r2SCAN meta-GGA gives a Li atom occupying a Na lattice site in F₂NaO₂V [P2₁] (1-in-4 replacement) an energy of substitution of -0.03 eV.